Computed values

compound & space group & case & method & remark & result \\
\hline
cubic gallium(III) arsenide & - & S on the As site (S$_\text{As}$), charge +1, no free-carrier scattering & PBEsol (partly with r2SCAN force constants) + T-matrix and Boltzmann transport & the same calculation in r2SCAN missed its lab check on dopants that give free carriers; the defect's scattering is probably a little low & critical defect concentration for a 10% drop in κ$_{L}$ at 300 K 7.1e+19 cm⁻³ \\
3C-SiC & F-43m & Sb on C's site, charge +1, no free-carrier scattering & PBEsol (partly with r2SCAN force constants) + T-matrix and Boltzmann transport & the same calculation in r2SCAN missed its lab check on dopants that give free carriers; the defect's scattering is probably a little low; may not be converged in the phonon mesh & critical defect concentration for a 10% drop in κ$_{L}$ at 300 K 1.5e+18 cm⁻³; critical defect concentration for a 50% drop in κ$_{L}$ at 300 K 3.9e+19 cm⁻³ \\